First-principles data

Task: estimate the r2SCAN on HSE06 geometries result for a Sn monovacancy (V_Sn) in cassiterite (stannic oxide) (charge -1, spin 1/2, about C1 symmetry, nucleus: Sn with 6 O at 2.01 to 2.39 Å, 2.39 Å from the atom with the most spin) (remark: the state is in doubt; the isotropic part lacks core polarization).
Answer: isotropic ¹¹⁹Sn hyperfine coupling constant A_iso 142 MHz and axial component b of the tin-119 hyperfine tensor (A∥ = A_iso + 2b) 0.92 MHz